[DD-PBE0 on HSE06 geometries] alpha-Al2O3 in R-3c, no. 167, As_Al, charge -1, spin 1/2, about C3 symmetry, nucleus: Al with 6 O at 1.79 to 1.99 Å, 3.94 Å from the atom with the most spin, mean of 3 alike (remark: the isotropic part lacks core polarization): a_iso(²⁷Al) = 1.66 MHz, ²⁷Al dipolar hyperfine coupling b (A∥ = a_iso + 2b) = 0.38 MHz